Calculated properties

gas-phase dissociation InMe2(OAc)⁺ → InMe(OAc)⁺ + CH3
functional: ωB97M-V//ωB97X-D3(BJ)
remark: not checked against measurements
E_diss at 0 K: 0.63 eV

aqueous conversion of [Zn(CH4N2S)(H2O)5]²⁺ (octahedral, singlet, ligand bound by 1 S) to [Zn(CH4N2S)(H2O)3]²⁺ (tetrahedral, singlet, ligand bound by 1 S), balanced by liquid water; ligand, in any protonation state: thiourea
functional: LC-ωPBE-D3(BJ)/SMD//B3LYP-D4 with no outer waters
remark: not checked against measurements
ΔG°(25 °C): -1.2 kJ mol⁻¹

NiAl (nickel monoaluminide) [Pm3̄m], off-center F_Al
functional: r2SCAN
relaxation volume in a 216-site supercell: 3.5 Å^3
minimum interatomic distance between the defect atom and Al: 1.79 Å
Δr(F), displacement of the defect atom from the site centre: 1.12 Å
Q_Bader(F), defect atom: -0.90 e

antipolar o-HfO₂ (Pbca), coherent with the (101) plane of the polar phase at -3% biaxial strain, in its own most stable orientation
functional: LDA
remark: not checked against measurements
total energy relative to the ferroelectric orthorhombic (Pca2_1) film: -33.3 meV per formula unit

amorphous InGaZnO₄ with a low mass density of 5.24 g cm⁻³, O atom (bonded to 2 In and 1 Zn; 2.90 Å from the defect) at an O vacancy holding one H (charge -1; as H on metal; the missing O was bonded to 2 In and 2 Zn; nearest metals In at 1.7 Å, Zn at 1.8 Å, In at 2.1 Å, Zn at 2.3 Å and Ga at 3.4 Å)
functional: HSE06 on r2SCAN geometries
remark: such values missed their lab check; a learned potential made the glass; it may ionize in a larger cell; metals trap two of the electrons, and in HSE06 such forms are almost never as stable as charge +1
C_Q (e²qQ/h) of ¹⁷O: 6.15 MHz

lone Ru ad-atom on V(110)
functional: transition-state theory on RPBE with PBEsol's prefactor
remark: the same calculation in r2SCAN+rVV10 missed its lab check on barriers; the slab's magnetism may be an artefact
hopping rate per path in the easiest direction at 25 °C: 1.3e+06 s⁻¹
hopping rate per path in the easiest direction at 100 °C: 2.1e+07 s⁻¹
hopping rate per path in the easiest direction at 250 °C: 5.4e+08 s⁻¹
hopping rate per path in the easiest direction at 400 °C: 3.2e+09 s⁻¹

C [Fd-3m], in tension along [210], other stresses relaxed
functional: r2SCAN
stiffness of the softest long-wavelength acoustic mode at a tensile strain of 12.5%: 285.3 GPa
stiffness of the softest long-wavelength acoustic mode at a tensile strain of 17.5%: 127.3 GPa

a shorted capacitor of tetragonal (P4mm) PbTiO3 (001) between MoO2-ended SrMoO3(001) electrodes, 17 cation planes thick, ending in PbO, cubic perovskite SrMoO3 strained to fit the film, abrupt single-domain model
functional: r2SCAN+rVV10
remark: not checked against measurements
lower principal misfit strain in the electrode fitted to the film (+ tensile, − compressive): -2.6 %
max. principal electrode strain for lattice matching to the film (tensile > 0): -2.6 %

β-silicon nitride [P6₃/m], Re at the Si position, charge -1, atom: Si with 4 N at 1.66 to 1.76 Å, 3.0 Å from the defect
functional: r2SCAN
ground-state Bader charge of Si: 3.09 e
Bader charge difference Δq of Si (defective minus pristine crystal): 0.01 e

amorphous SiO₂ surface with an OH density of 4.1 nm⁻², reaction O-H* + BuCCH → O-(BuCCH·H)* (BuCCH = 1-hexyne), 1.45 nm² surface unit cell, gas-phase pressure of 10 Pa
functional: transition-state theory on HSE06-D3(BJ)//r2SCAN+rVV10
remark: r2SCAN+rVV10 missed its lab check on sticking probabilities; one patch of a glass that a learned potential made; the slab has a lower form
log10 of the net turnover frequency in s⁻¹ at 150 °C, neglecting competing reactions: -9.3
log10 of the net turnover frequency in s⁻¹ at 250 °C, neglecting competing reactions: -7.8
log10 of the net turnover frequency in s⁻¹ at 350 °C, neglecting competing reactions: -6.8
log10 of the net turnover frequency in s⁻¹ at 450 °C, neglecting competing reactions: -6.1

TiO₂ (anatase, 8 f.u. cell, 2 Zr in place of Ti), space group P1̄, single quasi-random configuration, relaxed stress-free cell
functional: r2SCAN+rVV10
remark: not checked against measurements
relative contribution of O orbitals to the VB edge: 0.97
proportion of the conduction band edge derived from titanium states: 0.96

Au [Fm-3m], free-standing 0.62 nm thick (100) film, 3 atomic layers, 300 K, current along [011]
functional: PBEsol on rescaled r2SCAN geometries
remark: not checked against measurements
width-normalised Sharvin conductance GSh/W: 7.86 G₀/nm
ballistic conductance normalised to cross-sectional area: 0.994 ×10¹⁵ S/m²
ratio of ballistic conductance per cross-sectional area to that of the bulk: 1.08
CRTA conductivity divided by the bulk value at identical τ: 1.10

gaseous Cu(CO)2⁻, triplet, anion of: dicarbonylcopper
functional: r2SCAN-D4//ωB97X-D3(BJ)
remark: the singlet is spin-contaminated, so the true gap is probably about twice this
relative electronic energy of the singlet (triplet = 0): 0.14 eV

MoCl₄* → MoCl₃* + Cl* on Mo(110) already carrying 7.1 × 10¹⁴ CH₃/cm², 1.12 nm² surface supercell
functional: RPBE//rev-vdW-DF2
remark: the reactant is unbound in this method, so this means little
activation barrier relative to the adsorbed reactant: 0.69 eV

AlI adsorbed on the Al-terminated Al₃Ta(110) surface
functional: optB88-vdW//rev-vdW-DF2
remark: the same calculation in rev-vdW-DF2 missed its lab check; the surface itself rearranges; some starts fell apart, so it may be short-lived
ΔE_ads (negative for stable adsorption): -1.63 eV
formation energy relative to Al(s), HI(g) and H₂(g): -1.31 eV

wurtzite Al₀.₈₃Sc₀.₁₇N with 2.08% In on the cation sublattice, σ = 0, single SQS configuration, Al₃₉Sc₈InN₄₈
functional: PBEsol
remark: not checked against measurements
a-axis lattice constant: 3.192 Å
unit-cell edge c: 5.027 Å

polar orthorhombic (Pca21) Hf0.5Zr0.5O2 with Ca on 3.12% of the cation sites and compensating vacancies on 1.56% of the O sites, (111) film at 0% biaxial strain, one quasi-random Zr16Hf15CaO63 cell, uniform polarization reversal with the polar and spacer layers swapping roles
functional: r2SCAN+rVV10
transition-state cell volume normalised by the number of cation sites: 33.69 Å^3
theoretical bandgap (at the transition state): 4.33 eV

amorphous Al₂O₃ surface with an OH density of 7.2 nm⁻², MoO2Cl2 adsorbed on a full inhibitor layer of ethanethiol (bound by EtSH + OH* → C2H5S* + H2O; 4.5 per nm²), less one molecule per cell,, 1.11 nm² surface unit cell
functional: transition-state theory on ωB97M-V//r2SCAN+rVV10
remark: not checked against measurements; one patch of a glass that a learned potential made; the slab has a lower form; with estimated vibrations
Arrhenius activation energy of molecular desorption at 400 °C: 1.15 eV
log10(k_des/s⁻¹) for molecular desorption at 250 °C: 7.1
log10(k_des/s⁻¹) for molecular desorption at 400 °C: 9.6
log10(k_des/s⁻¹) for molecular desorption at 550 °C: 11.1

gaseous Ga(C5Me5)⁺, doublet, cation of: (pentamethylcyclopentadienyl)gallium
functional: ωB97X-D3(BJ)
remark: a structure keeps a stray imaginary mode
length of the shortest bond between central Ga and ligand C: 2.685 Å
maximum Ga–C distance (central atom to ligand): 2.709 Å

Pca2₁ ZrO₂ with 6.25% Y on cation sites, compensated by vacancies on 1.56% of O sites, (001) layer under equibiaxial strain of -2%, one Zr₃₀Y₂O₆₃ special quasi-random cell, domain-wall-free switching with interchange of spacer and polar sublayers
functional: r2SCAN+rVV10
transition-state cell volume normalised by the number of cation sites: 33.33 Å^3
theoretical bandgap (at the transition state): 3.97 eV

rutile titanium dioxide [P4₂/mnm], Ag at the Ti position, total magnetic moment 0 μB for q = +1 and 1 μB for q = 0
functional: DD-r2SCAN + one-dimensional multiphonon theory with HSE06 coupling
remark: the same atoms are lower as another defect; depends on the cell's size; the host also self-traps holes; other routes probably dominate; such values missed their lab check badly, and real capture can be far faster
direct multiphonon-emission cross section for valence-band hole capture at 300 K, q = 0: 3.8e-18 cm²

isolated neutral He–As atom pair, lowest electronic state found, relative to the separated-atom limit
functional: scalar-relativistic Hartree-Fock
remark: not checked against measurements
pair potential V(r) at r = 1.3 Å: 5.297 eV
pair potential V(r) at r = 1.4 Å: 4.253 eV
pair potential V(r) at r = 1.5 Å: 3.594 eV
pair potential V(r) at r = 1.6 Å: 3.165 eV
pair potential V(r) at r = 1.8 Å: 2.055 eV
pair potential V(r) at r = 2 Å: 1.191 eV

t-phase Hf₀.₅Zr₀.₅O₂ (P42/nmc) with 12.5% Al (cation-site basis) and 3.12% compensating O vacancies (O-site basis), σ = 0, single SQS configuration, Hf₁₄Zr₁₄Al₄O₆₂
functional: r2SCAN+rVV10
remark: not checked against measurements; the tetragonal cell is distorted, and is tetragonal only on average
mean high-frequency relative permittivity: 4.69

monoclinic ZrO2 [P21/c], La on Zr's site next to interstitial H, charge 0, C1 symmetry
functional: HSE06 at r2SCAN's lattice
remark: the structure may be metastable in r2SCAN
d(H–O) at the defect: 0.976 Å
d(H···O) from the defect H to the closest acceptor it faces: 1.815 Å

an isolated pair of neutral Cr and Pt atoms, lowest electronic state found
functional: scalar-relativistic r2SCAN
energy spacing of the two most stable electronic configurations identified at an interatomic distance of 0.8 Å: 0.95 eV
energy spacing of the two most stable electronic configurations identified at an interatomic distance of 0.9 Å: 0.91 eV
energy spacing of the two most stable electronic configurations identified at an interatomic distance of 1 Å: 0.79 eV
energy spacing of the two most stable electronic configurations identified at an interatomic distance of 1.1 Å: 0.37 eV
energy spacing of the two most stable electronic configurations identified at an interatomic distance of 1.2 Å: 0.09 eV
energy spacing of the two most stable electronic configurations identified at an interatomic distance of 1.3 Å: 0.09 eV

solution equilibrium [Ru(H₂O)₆]^3+ + C₆H₄NO₂^- <=> [Ru(C₆H₄NO₂)(H₂O)₄]^2+ + 2 H₂O with water as the solvent, ligand, in any protonation state: picolinate
functional: ωB97M-V/C-PCM//B3LYP-D4 with no outer waters
remark: the same calculation in ωB97M-V/SMD missed its lab check
log10 of the stability constant at 25 °C: 37.4

the reaction SiF3CH3* → SiF2CH3* + F* on Ru(0001)
functional: harmonic transition-state theory on rev-vdW-DF2
remark: this method missed its lab check on barriers; DFT didn't follow the whole path
log10 of the forward rate constant in s⁻¹ at 200 °C: 7.0
log10 of the forward rate constant in s⁻¹ at 300 °C: 7.7
log10 of the forward rate constant in s⁻¹ at 400 °C: 8.2
log10 of the backward rate constant in site⁻¹ s⁻¹ at 300 °C and unit coverages: 10.3
log10 γ at 300 °C, γ = reaction probability per gas-surface collision: -5.3

unsupported w-GaN(0001) film (P6_3mc, 10 cation layers), 2×2 lateral supercell (A = 35 Å²), F⁻ anions added on the positive polar face and H⁺ cations on the negative one, 3 per face
functional: r2SCAN+rVV10
remark: not checked against measurements; sensitive to the arrangement of H; the k-mesh can miss a band edge
bulk-based EA of the positively polarized surface: 5.54 eV
electron affinity of the P− face measured from the bulk EC: 1.80 eV

β-silicon carbide, C monovacancy complexed with a C monovacancy, most favourable atomic arrangement for each defect charge
functional: HSE06
remark: not checked against measurements
transition level ε(2+/+) measured from the VBM: 1.41 eV
d(ET − EV)/dp, +2/+1 level: -4 meV/GPa
pressure coefficient of the depth of the (+2/+1) charge transition level below the conduction band edge: 2 meV/GPa

rupture of the Si–N bond of Si(NH₂)₂F-NHSiH₃ (a molecular model of silicon nitride) by the OH⁻ anion together with the N(CH₃)₄⁺ cation in water, associative reaction path, 1 M etchant as a preformed complex, 3 added explicit waters
functional: LC-ωPBE-D3(BJ)/SMD//B3LYP-D4
remark: this method missed its lab check; in ωB97M-V/SMD it lies below a neighboring minimum, so is no barrier from that side
Gibbs free energy change from the isolated reactants to transition state 3 (silicon–nitrogen bond scission) at 25 °C: 25.0 kJ mol⁻¹

gas-phase dissociation SnH(vinyl)⁺ (rearranged) → Sn(vinyl) + H⁺
functional: ωB97M-V//ωB97X-D3(BJ)
remark: not checked against measurements
E_diss at 0 K: 9.48 eV

polar orthorhombic (Pca21) ZrO₂ with Ge on 6.25% of the cation sites, (001) film, biaxial strain ε = 0%, one Zr₃₀Ge₂O₆₄ quasirandom cell, lowest-lying unconstrained +P to −P path found, 32 f.u.
functional: HSE06 on r2SCAN+rVV10 geometries
theoretical bandgap (at the transition state): 5.63 eV